DFT results

HSE06 (partly with r²SCAN force constants) + T-matrix and Boltzmann transport predicts that the point defect F_As in cubic AlAs (charge state 0, off-center F resembling a vacancy-interstitial pair, defect density 1e20 cm⁻³) (remark: the same calculation in r2SCAN missed its lab check) has an avg. phonon-defect scattering rate (ΔM only, f = 0.5 THz) of 0.0086 ns⁻¹, an avg. phonon-defect scattering rate (ΔM only, f = 1 THz) of 0.14 ns⁻¹, an avg. phonon-defect scattering rate (ΔM only, f = 1.5 THz) of 0.74 ns⁻¹, an avg. phonon-defect scattering rate (ΔM only, f = 2 THz) of 2.6 ns⁻¹, an avg. phonon-defect scattering rate (ΔM only, f = 3 THz) of 19 ns⁻¹ and an avg. phonon-defect scattering rate (ΔM only, f = 4 THz) of 56 ns⁻¹. a collision-limit estimate on ωB97M(2)//PBE0-D3(BJ) with Lindemann falloff predicts that the gas-phase reaction Zn(C2H5)(dmap) → Zn(C2H5) + dmap (dmap: 1-dimethylamino-2-propoxide) (remark: not checked against measurements) has a log10 of the upper-bound first-order rate constant (s⁻¹) at 300 °C under 100 Pa of N2 of -17.9.